Computed values

## tantalum molybdenum sulfide (TaMoS4), neutral Ta on the Mo site (Ta_{Mo}) in a sheet, 36-atom cell, from the pure elements
DFT (PBEsol) results
formation energy E_f: -0.53 eV

## ordered Ge0.9Si0.1 [Cm], neutral Ge vacancy defect (Vac_{Ge}) (site 2 of 9), 30-atom cell, Si-rich
DFT-LDA results
remark: doubtful
formation energy E_f: 2.17 eV

## ordered GaAs0.75P0.25 [Cm], neutral Ga vacancy defect (Vac_{Ga}) (site 2 of 4), 32-atom cell, from the pure elements
r²SCAN+D3(BJ) results
remark: doubtful: it includes the strain energy of another functional's geometry
formation energy E_f: 3.83 eV

## In2Bi [P63/mmc], neutral In vacancy (11-fold site), 36-atom cell, In-rich
r²SCAN+D4 results
remark: doubtful: it includes the strain energy of another functional's geometry
formation energy E_f: 0.12 eV

## indium gallium aluminum oxide (InGa2AlO6) [Cm], neutral O vacancy defect (Vac_{O}) (next to 2 Al and 1 Ga), 30-atom cell, from the pure elements
MACE-MPA-0 (machine-learned potential) results
formation energy E_f: 4.62 eV

## C2N3Zr5 [R-3m], neutral N vacancy defect (Vac_{N}) (site 2 of 2), 40-atom cell, from the pure elements
PET-OMat-S (machine-learned potential) results
formation energy E_f: 3.36 eV

## ThCr2Si2-type Ir2Si2Y, neutral Y vacancy defect (Vac_{Y}), 25-atom cell, from the pure elements
DFT-LDA results
formation energy E_f: 4.56 eV

## zinc blende AsGa [F-43m], neutral As vacancy defect (Vac_{As}), 32-atom cell, As-rich
DFT (PBE) results
formation energy E_f: 3.23 eV